First-principles data

PBEsol predicts that Co2 Ni1 Ru1 Si8 in Cmmm (at 2.5 GPa) has a lattice constant a of 7.563 Å, a lattice constant b of 10.93 Å, a lattice constant c of 3.769 Å, a density of 5.352 g/cm³, a mean distance to the nearest neighbour of 2.302 Å and a shortest distance from Si to its first shell of neighbours of 2.271 Å.
PBEsol gives rutile GeO$_{2}$ in P4$_{2}$/mnm (+2.4% biaxial strain in the (001) plane, other dimensions held) a lowest optical phonon at the zone centre (negative if imaginary) of 164.7 cm⁻¹.
MACE-MPA-0 (machine-learned potential) predicts that GaSc3O6 in R-3 (at 12 GPa) has a volume of 11.1 Å³ per atom.
PET-OMAD-S (machine-learned potential) predicts that ordered Ge$_{0.875}$Sn$_{0.125}$ in P3m1 has a volume of 24.2 Å³ per atom.